Calculated properties

Al2CuCo(110) surface [No. 123], 6.0 Å thick by PW91 => calculated band-gap energy 0.0 eV
SrBa3(110) surface [No. 225], 3.4 Å thick by rSCAN => calculated band-gap energy 0.0 eV